Within vdW-DF-C09, tetragonal KLiTe (P4/nmm) (at 2 GPa) (remark: doubtful) is found to have a hole effective mass (harmonic mean over directions) of 0.603 m_0.